DFT results

compound & space group & theory & result \\
\hline
Ga$_2$Mn$_3$Dy$_3$Si & P$\bar{6}$2m & r2SCAN & DOS at the Fermi level 0.47 per eV per atom \\
monoclinic Cs₃NaU₂Se₆ & C2/m & r2SCAN+rVV10 & Bader volume averaged over Cs sites 37.6 Å3; Bader volume averaged over Na sites 10.1 Å3; Bader volume averaged over U sites 21.2 Å3; Bader volume averaged over Se sites 38.4 Å3 \\
Heusler Pd2MnAl & Fm-3m & r2SCAN & volume-specific absorption cross-section σ$_{abs}$/V of a small sphere in H₂O (400–700 nm) 31 μm²/μm³; volume-specific absorption cross-section σ$_{abs}$/V of a small sphere in H₂O (700–1350 nm) 5.1 μm²/μm³ \\
Ag$_3$Li$_4$RbF$_{12}$ & Im$\bar{3}$ & r2SCAN & average spin moment per Ag atom including induced moments 0.66 Bohr magnetons \\